Calculated properties

compound	space group	system	method	surface energy [J/m2]
OsZrAs (10-10) surface	No. 189	11.3 Å thick	PET-OMAD-S (machine-learned potential)	2.19
CuAgLa2 (1 1 0) surface	No. 123	7.9 Å thick	DFT-r2SCAN	0.86
Pd3Ag4	Immm	(100) surface, 4.2 Å film	WC	1.65
Zn2HgBeS4 (11-20) surface	No. 160	5.6 Å thick	MACE-MPA-0 (machine-learned potential)	0.29